- WRhPtNi (space group I-4m2): vdW-DF theoretical band gap 0.00 eV
- U2Fe2Sn (space group P4/mbm): LDA density of states within about 0.2 eV of the Fermi level 0.905 states/eV per atom
- CsGeTaS5 (space group P-1), (010) surface, 13.2 Å film: r2SCAN ionization energy 5.28 eV
- eta-carbide-type Ti4Cu2O: LDA density of states within about 0.4 eV of the Fermi level 0.974 states/eV per atom, spin polarisation near the Fermi level -0.79 %, largest spin moment on one atom 0.052 μB
- RuCuPt3Al2 (space group I4mm): PBEsol volume 14.2 Å³/atom
- BaYCuSe3(0 1 0) surface (space group P2_1/m), t_film = 6.1 Å: HSE06 electron affinity 2.99 eV
- Ta2W3(0 0 1) surface (space group P4/mmm), t_film = 8.0 Å: optB88-vdW (remark: doubtful: it includes the strain energy of another functional's geometry) surface energy 4.38 J/m2
- CaPd2Sn, (001) film, film thickness ~11 Å, plane indexed on the ordered lattice, Cd replacing the outermost Ca atoms: N12 work function 4.02 eV
- Na3LiWO5(1 0 0) surface (space group P-1), t_film = 10.4 Å: HSE06 ionization energy 4.27 eV
- MnSnSe4, neutral selenium antisite on the tin site in a sheet, 36-atom supercell, elemental reference states: r2SCAN formation energy 1.70 eV
- Ti3VN4 (space group Cmmm), neutral vanadium antisite on the titanium site (site 1 of 2), 32-atom supercell, elemental reference states: SevenNet-0 (machine-learned potential) formation energy 1.54 eV
- Li2H6PtO6 (space group P-3), sheet, 2 layers: HSE06+D3 cleavage energy 0.75 J/m2
- ScTi2VO6 (space group R3), neutral Sc vacancy, 40-atom cell, from the pure elements: r2SCAN (remark: doubtful: the reference from which the result counts may be unsound) formation energy 3.15 eV
- SrLaIr2Ge4 (space group Amm2), (010) surface, 11.0 Å film: HSE06 work function 3.76 eV
- InSb5Se4Te5 (space group Cm), sheet, 1-layer slab: r2SCAN+D3(BJ) (remark: doubtful) electron affinity 4.32 eV
- LaPbO2Cl (space group P2_1/m), barium substitutional on lanthanum, on 1 of 6 sublattice sites: HSE06 theoretical widest gap near the Fermi level 3.446 eV, theoretical gap between filled and empty levels 0.849 eV, net spin moment of the cell 1 μB, largest spin moment on one atom 0.260 μB
- Sr2BiF2(1 0 1) surface (space group I4/mmm), t_film = 7.8 Å: r2SCAN (remark: doubtful) work function 2.12 eV
- Pd2Ni3(10-11) surface (space group R-3m), t_film = 4.5 Å: r2SCAN mean distance to the nearest neighbour 2.417 Å, distance between the film's outermost nuclei 3.421 Å, shortest distance between two atoms 2.367 Å
- LiFeSn2O6 (space group R3): r2SCAN net magnetic moment 0.50 μB/atom
- SbS (space group P-3m1), silicon substitutional on antimony (site 2 of 3), on 1 of 24 sublattice sites: optB88-vdW (remark: doubtful: it includes the strain energy of another functional's geometry) substitution energy 0.57 eV
- PbO2(0 0 1) surface (space group Pnma), t_film = 8.5 Å: HSE06 (remark: doubtful: it includes the strain energy of another functional's geometry) surface energy 0.85 J/m2
- Sc2IrAg (space group Fm-3m), (110) surface, 4.6 Å film: HSE06 density of states within about 0.2 eV of the Fermi level 0.582 states/eV per atom
- Sr6GeN2 (space group C2/m), (010) surface, 7.9 Å film: optB88-vdW density of states within about 0.2 eV of the Fermi level 0.576 states/eV per atom
- KEuSiS4 (space group P21/m), Ga substituting for Si, 1 in 4: HSE06 (remark: doubtful: it includes the strain energy of another functional's geometry) substitution energy 1.05 eV